DFT results

Formula & Symmetry & Case & Functional & Remark & Result & expt. \\
\hline
TiInO & Pmmn, orthorhombic & - & r2SCAN & - & atomic volume 17 Å³ per atom & - \\
Ta$_{3}$K$_{2}$Br$_{9}$ & C2/m, monoclinic & - & HSEsol & - & calculated electronic band gap 1.9 eV & - \\
Fe$_{2}$ThB$_{2}$ & P6$_{2}$22, hexagonal & - & r2SCAN & - & heat of formation -0.2 eV/atom & - \\
MnTiSi & P$\bar{6}$2m, hexagonal & double counting: fixed, bands: r2scan, kelvin: 600 & r2SCAN+DMFT at 600 K with a fixed double counting, paramagnetic & - & DMFT bandgap E$_{g}$ in the PM phase 0.0 eV; largest long-lived local moment along one axis in paramagnetic DMFT 0.79 μB; highest DMFT-calculated instantaneous local moment along the quantization axis 2.10 μB & - \\
In$_{2}$ScN$_{3}$ & Cmc2$_{1}$, orthorhombic & - & r2SCAN & - & heat of formation -0.7 eV/atom & - \\
Al$_{4}$PtRh$_{2}$Ru & P4/mmm, tetragonal & - & r2SCAN & - & net spin moment 0.0 μB per atom & - \\
Ba2SrFeN3 & Pm & - & r2SCAN & - & net spin moment 0.0 μB per atom & - \\
Zn2Co3IrS8 & R-3m & (10-14) surface, no spin & r2SCAN & may be polar & surface energy per unit area 1.1 J/m² & - \\
Al$_{7}$O$_{2}$F$_{17}$ & Cc, monoclinic & - & r2SCAN & - & calculated electronic band gap 5.5 eV & - \\
Li$_{2}$C$_{2}$O$_{4}$·10H$_{2}$O & C2/m, monoclinic & - & r2SCAN+rVV10 & - & heat of formation -1.2 eV/atom & - \\
AlYO$_{3}$ perovskite & - & - & a learned potential, quasi-harmonic to first order, on a structure that the potential relaxed and DFT didn't & - & thermal expansion coefficient along the c axis at 300 K from a machine-learned potential 8.9 ppm/K & linear thermal expansion coefficient 9 10⁻⁶/K (perovskite, single crystal) \\
Co$_{2}$NaS$_{4}$ & P2/m, monoclinic & - & r2SCAN & - & atomic volume 18 Å³ per atom & - \\